Simulation summary

With HSE06 hybrid DFT, we obtain for a near-interface Si dangling-bond defect backed by one N and two C at nitrided SiO₂ on 4H-SiC(112̄0) (0.6 Å into the 4H-SiC from interface 1, total charge 0, reaction: Si• + HCl → Si-Cl + H) (remark: one path at one site in one model; not checked against measurements) a ΔETS vs. DB⁰ + HCl(g) of 1.03 eV and a reaction energy from isolated reactants to isolated products of 0.20 eV.